First-principles data

Within r²SCAN, an O atom (neighbours Zn at 1.90 Å (which has 4 O), Zn at 2.00 Å (4 O), Zn at 2.02 Å (5 O), Zn at 2.10 Å (4 O); 2.6 Å from the defect) at interstitial H (charge -1; as H on metal; nearest metals Zn at 1.7 Å, Zn at 1.7 Å, Zn at 2.4 Å, Zn at 2.5 Å and Zn at 3.0 Å) in a-InGaZnO₄ model prepared by cooling at 270 K/ps (remark: such values missed their lab check; a learned potential made the glass; usually not the lowest form at this charge) is found to have a ¹⁷O quadrupolar coupling constant C_Q of 4.35 MHz and a quadrupolar asymmetry parameter ηQ of 0.34.